Simulation summary

Q: What does DFT-HSE06 give for an O vacancy with 2 N in place of 2 O beside it near the interface of amorphous SiO2 on amorphous InGaZnO4 (3.3 Å into the amorphous InGaZnO4 from interface 1) (remark: one site in one model; one charge is only metastable; the glass itself may hold the carrier; includes a wider rearrangement of the stack; this method missed its lab check)?
A: The transition level above valence band of amorphous InGaZnO4 (+3/+2) is 2.93 eV.

Task: estimate the HISS result for O interstitial near the amorphous Al2O3/amorphous InGaZnO4 interface (1.5 Å into the amorphous InGaZnO4 from interface 2, bonded to 1 In + 2 O at charge +2, bonded to 1 Al + 1 Ga + 1 In + 1 Zn at charge -2) (remark: one site in one model; includes a wider rearrangement of the stack; not converged with the cell's size; its depth differs with its charge; the same calculation in HSE06 missed its lab check).
Answer: transition level above valence band of amorphous InGaZnO4 (+1/-2) 2.12 eV